r2SCAN+U run on NiMgLa2O5 in P-6m2 finished: density ρ = 4.94 g/cm^3, energy relative to the most stable decomposition products = 207 meV/atom
DFT-r2SCAN run on NiLa2SrTe5 in Pmmm finished: density ρ = 4.63 g/cm^3, energy relative to the most stable decomposition products = 165 meV/atom, E_coh = 4.23 eV per atom
DFT-r2SCAN run on GaZnYO4 in P31m finished: density ρ = 5.58 g/cm^3, energy relative to the most stable decomposition products = 55 meV/atom, E_coh = 5.40 eV per atom
DFT-r2SCAN run on Sr4Ti4O11 in Amm2 finished: density ρ = 4.97 g/cm^3, energy relative to the most stable decomposition products = 35 meV/atom, E_coh = 6.33 eV per atom, DOS at the Fermi level = 0.22 per eV per atom
DFT-PBEsol run on Be19B2C9 in P6_3mc finished: density ρ = 2.48 g/cm^3, energy relative to the most stable decomposition products = 33 meV/atom, DOS at the Fermi level = 0.02 per eV per atom
r2SCAN+D4 run on As2TeSe2 in R-3m finished: density ρ = 5.69 g/cm^3, DOS at the Fermi level = 0.021 per eV per atom
r2SCAN+U run on WTiO4 in P2/m finished: density ρ = 7.41 g/cm^3, energy relative to the most stable decomposition products = 13 meV/atom
DFT-r2SCAN run on ThC in Cmcm finished: density ρ = 10.34 g/cm^3, energy relative to the most stable decomposition products = 198 meV/atom, E_coh = 6.99 eV per atom, DOS at the Fermi level = 0.24 per eV per atom [observed: ThC (Fm-3m): cohesive energy = 1435 kJ/mol, or 7.436 eV per atom (heats of formation); ThC (cubic, Fm-3m): density = 10.67 g/cm³ (theoretical)]
r2SCAN+rVV10 run on VZrSbO7 in Cc finished: density ρ = 5.41 g/cm^3, energy relative to the most stable decomposition products = 60 meV/atom, E_coh = 5.85 eV per atom
r2SCAN+U+rVV10 run on WV2O7 in P2_1/c finished: density ρ = 6.19 g/cm^3, energy relative to the most stable decomposition products = 52 meV/atom [observed: WV2O7 (monoclinic, C2): density = 5.41 g/cm³ (directly measured, not X-ray)]
DFT-r2SCAN run on Sn6Ag3As in P3 finished: density ρ = 6.65 g/cm^3, energy relative to the most stable decomposition products = 63 meV/atom, E_coh = 3.06 eV per atom, DOS at the Fermi level = 0.23 per eV per atom
DFT-r2SCAN run on GaCuO3 in P2_1/m finished: density ρ = 5.28 g/cm^3, energy relative to the most stable decomposition products = 121 meV/atom, E_coh = 4.29 eV per atom